When ordered Sn0.125Ge0.875 (No. 44) is calculated with PBEsol, the density of states within about 0.4 eV of the Fermi energy is 0.086 states/eV per atom.
When the (10-10) surface of VGaO3 (P63/mmc) (5.5 Å film) is calculated with PBEsol, the net magnetization is 0.4 Bohr magnetons per atom.
When the neutral Zn vacancy (V_Zn) in Y5Zn2Bi (No. 140) (32-atom cell) is calculated with r²SCAN, the density of states within about 0.4 eV of the Fermi energy is 0.854 states/eV per atom.
When Ag3AsS4 (I-42m) is calculated with DSH, the theoretical largest E_g near the Fermi energy is 1.994 eV and the theoretical HOMO-LUMO gap is 1.994 eV.
When a S-on-Se substitution (S_Se) (site 1 of 8) in a sheet of ordered Hf0.6Ti0.4Se1.6Te0.4 (1 in 16) is calculated with PBEsol, the ΔE_sub is -0.4 eV.
We ran HSE06 on a (100) film of Hf4Fe (about 12 Å thick) and found that its net magnetization is 0.1 Bohr magnetons per atom.
We ran vdW-DF-C09 on the (010) surface of TlCdSb (Pnma) (7.4 Å film) and found that its CBM depth below vacuum is 3.9 eV.
We ran r²SCAN on the (100) surface of RhPtGe2 (Pmn21) (9.1 Å film) and found that its work function φ is 4.8 eV.
When a Pb-on-In substitution (Pb_In) (site 1 of 2) in Pd12In3Sn (No. 123) (1 in 6) is calculated with r²SCAN, the density of states within about 0.4 eV of the Fermi energy is 0.648 states/eV per atom.
We ran r²SCAN+SOC on BaCaZn(110) (No. 12) (8.5 Å film) (remark: doubtful: it includes the strain energy of another functional's geometry) and found that its γ_surf is 0.4 J/m^2.
We ran AM05 on the neutral Ge vacancy (V_Ge) (site 1 of 2) in 4H-germanium carbide (No. 186) (32-atom cell, C-rich) (remark: doubtful: it includes the strain energy of another functional's geometry) and found that its E_f is 7.3 eV.
When a Br-on-Se substitution (Br_Se) in a sheet of NbMoS3Se (1 in 6) is calculated with r²SCAN+SOC, the theoretical largest E_g near the Fermi energy is 1.088 eV and the theoretical HOMO-LUMO gap is 0.000 eV.
We ran r²SCAN+rVV10 on filled β-Mn-type Mo3Ni2N and found that its formation energy per atom is -0.3 eV atom⁻¹.
When a Ta-on-Sc substitution (Ta_Sc) (next to 8 Sc and 4 Y) in Y2Sc3 (No. 139) (1 in 15) is calculated with PBEsol, the density of states within about 0.4 eV of the Fermi energy is 1.649 states/eV per atom.
When the (100) surface of PtAu3 (I4/mmm) (8.2 Å film) is calculated with LDA, the density of states within about 0.2 eV of the Fermi energy is 0.335 states/eV per atom.
When KLi2SbSe4(100) (No. 121) (10.5 Å film) is calculated with PBEsol, the CBM depth below vacuum is 4.4 eV.
We ran HSE06 on Hg substituting for Cu (next to 4 As and 6 Cu) in CaCu4As2 (R-3m) (1 in 16) and found that its density of states within about 0.4 eV of the Fermi energy is 0.112 states/eV per atom.
We ran MACE-MPA-0 (machine-learned potential) on Sc3Hf3MnTe2 (P-62m) and found that its formation energy per atom is -0.6 eV atom⁻¹.
We ran HSE06 on the (100) surface of CaRhGa3 (I4mm) (8.4 Å film) and found that its work function φ is 3.6 eV.
We ran HSE12 on a (110)-oriented film of Fr2Se (about 15 Å thick) and found that its theoretical minimum vertical band gap is 2.248 eV.
We ran r²SCAN on a neutral In vacancy (9-fold site) in Ni3AuIn2 (P-6m2) (36-atom cell) and found that its avg. 1NN radial relaxation around the defect (+ outward, − inward) is -0.051 angstrom and its greatest distance moved by any host atom is 0.120 angstrom.
When Sr2FeO3(010) (No. 71) (7.6 Å film) is calculated with r²SCAN, the γ_surf is 1.0 J/m^2.
We ran HSE12s+SOC on Zr2NbIn(110) (No. 123) (5.0 Å film) and found that its theoretical energy band gap is 0.0 eV.
We ran r²SCAN+SOC on ordered Ge0.5Si0.5C(100) (No. 40) (10.6 Å film) (remark: doubtful: it includes the strain energy of another functional's geometry) and found that its γ_surf is -0.2 J/m^2.
When CaSb(10-10) (No. 194) (16.4 Å film) is calculated with r²SCAN (remark: doubtful), the work function φ is 3.0 eV.
We ran LDA on a Pb-on-In substitution (Pb_In) in In2Ga4As3Sb3 (No. 157) (1 in 6) (remark: doubtful: it includes the strain energy of another functional's geometry) and found that its ΔE_sub is 1.0 eV.
We ran HSE12 on HfTi2Zn3(101) (No. 123) (12.0 Å film) (remark: doubtful: it includes the strain energy of another functional's geometry) and found that its γ_surf is 2.1 J/m^2.
When BeOsSi(110) (No. 107) (10.5 Å film) is calculated with r²SCAN, the work function φ is 4.6 eV.
We ran r²SCAN+SOC on a Bi-on-Pt substitution (Bi_Pt) in PtSbTe (No. 198) (1 in 8) and found that its density of states within about 0.4 eV of the Fermi energy is 0.433 states/eV per atom.
When bromine at the arsenic position in SC16 gallium arsenide (1 in 16) is calculated with PBEsol, the ΔE_sub is 0.2 eV.
We ran r²SCAN on La5As4Bi (No. 139) and found that its density of states within about 0.4 eV of the Fermi energy is 0.095 states/eV per atom.
When the neutral Mo vacancy (Vac_Mo) (next to 2 Mo and 6 V) in V3Mo5 (No. 229) (32-atom cell, Mo-rich) is calculated with HSE06 (remark: doubtful: it includes the strain energy of another functional's geometry), the E_f is 4.3 eV.